Calculated properties

When N on O's site next to interstitial H in bixbyite In2O3 [Ia-3] (net spin 1 μB at charge +3 and 0 μB at charge +2, in a metastable form at charge +3) is calculated with HISS (remark: it has rearranged away from the named sites; one charge is never the lowest (negative U); the pair isn't bound at some charges; such values missed their lab check), the E(q = +3, R_eq of q = +2) − E(q = +3, R_eq of q = +3) is 1.41 eV and the E(q = +2, R_eq of q = +3) − E(q = +2, R_eq of q = +2) is 1.53 eV.

When a Ga_P center in gallium(III) phosphide (net spin 3 μB at charge +1 and 2 μB at charge 0) is calculated with HSE06 (remark: the spin is unsure; such values missed their lab check), the E(q = +1, R_eq of q = 0) − E(q = +1, R_eq of q = +1) is 0.28 eV, the S (q = +1, from the q = 0 geometry) is 14, the effective vibrational energy ħΩ of the charge +1 state along the +1/0 configuration coordinate is 19 meV, the E(q = 0, R_eq of q = +1) − E(q = 0, R_eq of q = 0) is 0.32 eV, the S (q = 0, from the q = +1 geometry) is 14 and the effective vibrational energy ħΩ of the charge 0 state along the +1/0 configuration coordinate is 22 meV.

When an Ir_Zr center in monoclinic zirconium dioxide (net spin 3 μB at charge +2 and 2 μB at charge +1) is calculated with r2SCAN (remark: the spin is unsure; such values missed their lab check), the E(q = +2, R_eq of q = +1) − E(q = +2, R_eq of q = +2) is 0.68 eV, the S (q = +2, from the q = +1 geometry) is 13, the effective vibrational energy ħΩ of the charge +2 state along the +2/+1 configuration coordinate is 42 meV, the E(q = +1, R_eq of q = +2) − E(q = +1, R_eq of q = +1) is 0.74 eV, the S (q = +1, from the q = +2 geometry) is 14 and the effective vibrational energy ħΩ of the charge +1 state along the +2/+1 configuration coordinate is 42 meV.

When Si_C–F_i in 4H-silicon carbide (on the hexagonal site of C, net spin 0 μB at charge +1 and 1 μB at charge 0, in a metastable form at charge +1) is calculated with HSE06 (remark: one charge is never the lowest (negative U); from an extrapolated curve; such values missed their lab check), the E(q = 0, R_eq of q = +1) − E(q = 0, R_eq of q = 0) is 2.14 eV.

When Sr on Ga's site in zinc-blende GaSb [F-43m] is calculated with r2SCAN+rVV10 with HSE06 band edges (remark: an unsure finite-size correction; a charge may not be stable; unreliable, as a larger cell changes the relaxation energy greatly; this method missed its lab check on levels), the d_FC (electron capture, initial charge state 0) is 0.48 eV.

When a vacancy of O next to a vacancy of O in alpha-Al2O3 [R-3c] (net spin 0 μB at charge +2 and 1 μB at charge +1) is calculated with DD-r2SCAN (remark: such values missed their lab check), the E(q = +2, R_eq of q = +1) − E(q = +2, R_eq of q = +2) is 1.19 eV, the S (q = +2, from the q = +1 geometry) is 18, the effective vibrational energy ħΩ of the charge +2 state along the +2/+1 configuration coordinate is 56 meV, the E(q = +1, R_eq of q = +2) − E(q = +1, R_eq of q = +1) is 1.17 eV, the S (q = +1, from the q = +2 geometry) is 18 and the effective vibrational energy ħΩ of the charge +1 state along the +2/+1 configuration coordinate is 56 meV.

When an O_i center in aluminum nitride (net spin 1 μB at charge -1 and 0 μB at charge -2, in a metastable form at charge -1) is calculated with r2SCAN (remark: one charge is never the lowest (negative U); such values missed their lab check), the E(q = -1, R_eq of q = -2) − E(q = -1, R_eq of q = -1) is 0.79 eV, the S (q = -1, from the q = -2 geometry) is 16, the effective vibrational energy ħΩ of the charge -1 state along the -1/-2 configuration coordinate is 40 meV, the E(q = -2, R_eq of q = -1) − E(q = -2, R_eq of q = -2) is 1.39 eV, the S (q = -2, from the q = -1 geometry) is 28 and the effective vibrational energy ħΩ of the charge -2 state along the -1/-2 configuration coordinate is 45 meV.

We ran HSE06 on V_N–H_i in β-silicon nitride (on the N site with 3 Si neighbours at a mean 1.74 Å, net spin 1 μB at charge -1 and 0 μB at charge -2, in a metastable form at charge -2) (remark: one charge is never the lowest (negative U); such values missed their lab check) and found that its E(q = -1, R_eq of q = -2) − E(q = -1, R_eq of q = -1) is 1.05 eV, its S (q = -1, from the q = -2 geometry) is 18, its effective vibrational energy ħΩ of the charge -1 state along the -1/-2 configuration coordinate is 50 meV, its E(q = -2, R_eq of q = -1) − E(q = -2, R_eq of q = -2) is 1.11 eV, its S (q = -2, from the q = -1 geometry) is 18 and its effective vibrational energy ħΩ of the charge -2 state along the -1/-2 configuration coordinate is 54 meV.

When Al_Zr–H_i in ordered Hf0.5Zr0.5O2 [Pc] (net spin 0 μB at charge 0 and 1 μB at charge -1) is calculated with r2SCAN (remark: one charge is never the lowest (negative U); one charge would lose its carrier to a band; such values missed their lab check), the E(q = 0, R_eq of q = -1) − E(q = 0, R_eq of q = 0) is 0.97 eV, the S (q = 0, from the q = -1 geometry) is 23, the effective vibrational energy ħΩ of the charge 0 state along the 0/-1 configuration coordinate is 35 meV and the effective vibrational energy ħΩ of the charge -1 state along the 0/-1 configuration coordinate is 30 meV.

We ran HSE06 on Ca_Ga–V_Ga in β-gallium(III) oxide (on the Ga site with 4 O neighbours at a mean 1.84 Å and the Ga site with 6 O neighbours at a mean 2.00 Å, net spin 2 μB at charge +2 and 1 μB at charge +1, in a metastable form at charge +2 and +1) (remark: one charge is never the lowest (negative U); the same atoms are lower as another defect; may be a broken-symmetry spin state; from an extrapolated curve; such values missed their lab check) and found that its E(q = +2, R_eq of q = +1) − E(q = +2, R_eq of q = +2) is 1.14 eV and its S (q = +2, from the q = +1 geometry) is 28.

We ran HISS on Os on Mg's site in MgO [Fm-3m] (net spin 1 μB at charge +1 and 0 μB at charge 0) (remark: such values missed their lab check) and found that its E(q = +1, R_eq of q = 0) − E(q = +1, R_eq of q = +1) is 1.24 eV, its S (q = +1, from the q = 0 geometry) is 15, its effective vibrational energy ħΩ of the charge +1 state along the +1/0 configuration coordinate is 80 meV, its E(q = 0, R_eq of q = +1) − E(q = 0, R_eq of q = 0) is 1.27 eV, its S (q = 0, from the q = +1 geometry) is 16 and its effective vibrational energy ħΩ of the charge 0 state along the +1/0 configuration coordinate is 79 meV.

When Ti_Hf–N_i in monoclinic hafnia (net spin 1 μB at charge -2 and 0 μB at charge -3, in a metastable form at charge -2) is calculated with r2SCAN (remark: one charge is never the lowest (negative U); the same atoms are lower as another defect; such values missed their lab check), the E(q = -2, R_eq of q = -3) − E(q = -2, R_eq of q = -2) is 1.63 eV, the S (q = -2, from the q = -3 geometry) is 68, the effective vibrational energy ħΩ of the charge -2 state along the -2/-3 configuration coordinate is 21 meV, the E(q = -3, R_eq of q = -2) − E(q = -3, R_eq of q = -3) is 1.49 eV, the S (q = -3, from the q = -2 geometry) is 61 and the effective vibrational energy ħΩ of the charge -3 state along the -2/-3 configuration coordinate is 21 meV.

When S_Si–S_Si in silicon (net spin 0 μB at charge +2 and 1 μB at charge +1) is calculated with DD-r2SCAN (remark: such values missed their lab check), the E(q = +2, R_eq of q = +1) − E(q = +2, R_eq of q = +2) is 0.02 eV, the S (q = +2, from the q = +1 geometry) is 0.96, the effective vibrational energy ħΩ of the charge +2 state along the +2/+1 configuration coordinate is 25 meV, the E(q = +1, R_eq of q = +2) − E(q = +1, R_eq of q = +1) is 0.02 eV, the S (q = +1, from the q = +2 geometry) is 0.94 and the effective vibrational energy ħΩ of the charge +1 state along the +2/+1 configuration coordinate is 24 meV.

When Co on Hf's site in HfSiO4 [I41/amd] (net spin 6 μB at charge +1 and 5 μB at charge 0) is calculated with HISS (remark: the same atoms are lower as another defect; the spin is unsure; from an extrapolated curve; such values missed their lab check), the E(q = +1, R_eq of q = 0) − E(q = +1, R_eq of q = +1) is 1.45 eV and the S (q = +1, from the q = 0 geometry) is 40.

We ran HSE06 on Li_Ga–F_i in gallium(III) nitride (net spin 1 μB at charge -2 and 0 μB at charge -3) (remark: the pair isn't bound at some charges; such values missed their lab check) and found that its E(q = -2, R_eq of q = -3) − E(q = -2, R_eq of q = -2) is 0.99 eV, its S (q = -2, from the q = -3 geometry) is 28, its effective vibrational energy ħΩ of the charge -2 state along the -2/-3 configuration coordinate is 32 meV, its E(q = -3, R_eq of q = -2) − E(q = -3, R_eq of q = -3) is 1.06 eV, its S (q = -3, from the q = -2 geometry) is 27 and its effective vibrational energy ħΩ of the charge -3 state along the -2/-3 configuration coordinate is 36 meV.

When a Zr_Y center in C-type yttria (on the Y site with 6 O neighbours at a mean 2.28 Å, net spin 1 μB at charge 0 and 0 μB at charge -1, in a metastable form at charge 0) is calculated with r2SCAN (remark: from an extrapolated curve; such values missed their lab check), the E(q = -1, R_eq of q = 0) − E(q = -1, R_eq of q = -1) is 0.82 eV and the S (q = -1, from the q = 0 geometry) is 24.

We ran HSE06 on Cd on Ge's site in rutile GeO2 [P42/mnm] (net spin 2 μB at charge 0 and 1 μB at charge -1) (remark: such values missed their lab check) and found that its E(q = 0, R_eq of q = -1) − E(q = 0, R_eq of q = 0) is 0.68 eV, its S (q = 0, from the q = -1 geometry) is 9.4, its effective vibrational energy ħΩ of the charge 0 state along the 0/-1 configuration coordinate is 60 meV, its E(q = -1, R_eq of q = 0) − E(q = -1, R_eq of q = -1) is 0.72 eV, its S (q = -1, from the q = 0 geometry) is 9.7 and its effective vibrational energy ħΩ of the charge -1 state along the 0/-1 configuration coordinate is 65 meV.

We ran r2SCAN on a V_S center in zinc-blende ZnS [F-43m] (net spin 1 μB at charge +1 and 0 μB at charge 0) (remark: one charge is never the lowest (negative U); from an extrapolated curve; such values missed their lab check) and found that its E(q = +1, R_eq of q = 0) − E(q = +1, R_eq of q = +1) is 1.18 eV.

When a S_Ge center in zinc-blende Ge0.5Si0.5 is calculated with HSE06 (remark: unreliable, as a larger cell changes the relaxation energy greatly), the d_FC (electron capture, initial charge state +2) is 0.10 eV and the average phonon energy for electron capture in charge state +2 is 34 meV.

When Li_Zn–N_O in IGZO [P2/m] (with its cations ordered, on the O site with 2 Ga + 2 Zn neighbours at a mean 2.03 Å, net spin 1 μB at charge +1 and 0 μB at charge 0) is calculated with HISS (remark: one charge is never the lowest (negative U); such values missed their lab check), the E(q = +1, R_eq of q = 0) − E(q = +1, R_eq of q = +1) is 1.56 eV, the S (q = +1, from the q = 0 geometry) is 45, the effective vibrational energy ħΩ of the charge +1 state along the +1/0 configuration coordinate is 31 meV, the E(q = 0, R_eq of q = +1) − E(q = 0, R_eq of q = 0) is 1.70 eV, the S (q = 0, from the q = +1 geometry) is 45 and the effective vibrational energy ħΩ of the charge 0 state along the +1/0 configuration coordinate is 35 meV.

We ran r2SCAN on a C_i center in diamond (carbon) (net spin 1 μB at charge +1 and 0 μB at charge 0) (remark: the spin is unsure; may be a broken-symmetry spin state; such values missed their lab check) and found that its E(q = +1, R_eq of q = 0) − E(q = +1, R_eq of q = +1) is 0.16 eV, its S (q = +1, from the q = 0 geometry) is 1.9, its effective vibrational energy ħΩ of the charge +1 state along the +1/0 configuration coordinate is 82 meV, its E(q = 0, R_eq of q = +1) − E(q = 0, R_eq of q = 0) is 0.16 eV, its S (q = 0, from the q = +1 geometry) is 2.2 and its effective vibrational energy ħΩ of the charge 0 state along the +1/0 configuration coordinate is 74 meV.

We ran HSE06 on an Au_Ge center in germanium (remark: an unsure finite-size correction; unreliable, as a larger cell changes the relaxation energy greatly; this method missed its lab check on levels) and found that its d_FC (electron capture, initial charge state 0) is 0.18 eV.

We ran r2SCAN on a Pd_Ga center in gallium(III) arsenide (net spin 2 μB at charge -1 and 1 μB at charge -2) (remark: the spin is unsure; such values missed their lab check) and found that its E(q = -1, R_eq of q = -2) − E(q = -1, R_eq of q = -1) is 0.14 eV, its S (q = -1, from the q = -2 geometry) is 11, its effective vibrational energy ħΩ of the charge -1 state along the -1/-2 configuration coordinate is 12 meV, its E(q = -2, R_eq of q = -1) − E(q = -2, R_eq of q = -2) is 0.13 eV, its S (q = -2, from the q = -1 geometry) is 11 and its effective vibrational energy ħΩ of the charge -2 state along the -1/-2 configuration coordinate is 11 meV.

When a Co_Ti center in anatase titania [I4_1/amd] (net spin 2 μB at charge +1 and 1 μB at charge 0) is calculated with r2SCAN (remark: the same atoms are lower as another defect; such values missed their lab check), the E(q = +1, R_eq of q = 0) − E(q = +1, R_eq of q = +1) is 0.58 eV, the S (q = +1, from the q = 0 geometry) is 12, the effective vibrational energy ħΩ of the charge +1 state along the +1/0 configuration coordinate is 33 meV, the E(q = 0, R_eq of q = +1) − E(q = 0, R_eq of q = 0) is 0.83 eV, the S (q = 0, from the q = +1 geometry) is 16 and the effective vibrational energy ħΩ of the charge 0 state along the +1/0 configuration coordinate is 44 meV.

When a N_O center in rutile stannic oxide [P4_2/mnm] (net spin 2 μB at charge +1 and 1 μB at charge 0) is calculated with r2SCAN (remark: one charge is never the lowest (negative U); one charge would lose its carrier to a band; such values missed their lab check), the E(q = 0, R_eq of q = +1) − E(q = 0, R_eq of q = 0) is 0.79 eV.

We ran HSE06 on Mg on Si's site next to P on Si's site in alpha-quartz SiO2 [P3221] (net spin 1 μB at charge -2 and 0 μB at charge -3) (remark: one charge is never the lowest (negative U); the pair isn't bound at some charges; an unsure charge correction; such values missed their lab check) and found that its E(q = -2, R_eq of q = -3) − E(q = -2, R_eq of q = -2) is 2.91 eV and its E(q = -3, R_eq of q = -2) − E(q = -3, R_eq of q = -3) is 2.82 eV.